CrAuS4 (space group P2/m), calculated at 600 K | r2SCAN meta-GGA | ω at 50% κph accumulation (100 nm grains) 87 cm^-1 | ω at 90% κph accumulation (100 nm grains) 167 cm^-1
Y2GeO5 (space group P21/c), calculated at 600 K | r2SCAN meta-GGA | ω at 50% κph accumulation (100 nm grains) 68 cm^-1 | ω at 90% κph accumulation (100 nm grains) 217 cm^-1